Simulation summary

Rh solute at the Σ13 (431)/[-111] symmetrical tilt grain boundary of bcc Mo, Mo substitutional site, 3.5 Å off the boundary plane, 1 solute/1.01 nm² by r²SCAN (remark: this method missed its lab check) => E_seg relative to a substitutional site in bulk Mo (negative if bound) -0.19 eV
solute Ru at the Mo(110)/bcc-Ta(110) CSL heterointerface, solute replacing Mo at its most open site, area per solute 0.63 nm², 9:8 surface unit-cell matching, misorientation 19.5°, Ta ε = 1.1% / 1.1% by r²SCAN (remark: not checked against measurements; an idealized interface, with no sites tried inside the Ta; an atom of the conductor has entered the other material) => E_seg relative to a substitutional site in bulk Mo (negative if bound) -1.31 eV
Cu at the Mo(110)/TaN(0001) coincidence interface with N-terminated WC-type TaN, solute occupying an Mo site 3.1 Å from the interface plane, one per 1.05 nm², surface cells matched 15:14, rotated by 0.4°, TaN strained 1.4% and -0.7% by r²SCAN (remark: not checked against measurements; an idealized interface, with no sites tried inside the TaN) => E_seg relative to a substitutional site in bulk Mo (negative if bound) -0.44 eV